{"formula": "α-cristobalite SiO2(101) with 4.9 single silanols per nm²", "case": "reaction O-H* + SiMe3Cl + MeNH2 → O-SiMe3* + MeNH2·HCl (first ligand exchange), 1.63 nm² cell", "xc": "ωB97M-V//r2SCAN+rVV10 with a CCSD(T) cluster correction", "remark": "r2SCAN+rVV10 missed its lab check on barriers", "Ea (relative to the adsorbed state) [eV]": 0.81, "apparent barrier referenced to separated reactants [eV]": -0.54, "reverse barrier from the adsorbed products [eV]": 1.61, "max(Ej − Ei) over all states i and later states j of the reaction path, including the desorbed state [eV]": 1.44}
{"formula": "H-terminated Si(100)-(2×1), one H per surface dimer atom", "case": "reaction Si-H* + Mo(NMe2)4 → Si-Mo(NMe2)3* + HNMe2 (Mo(NMe2)4 = tetrakis(dimethylamido)molybdenum), 1.18 nm² cell", "xc": "HSE06-D3(BJ)//r2SCAN+rVV10", "remark": "r2SCAN+rVV10 missed its lab check on barriers; a higher saddle may lie on the way; an electron probably moves on adsorption", "activation energy Ea referenced to the adsorbed state [eV]": 0.67}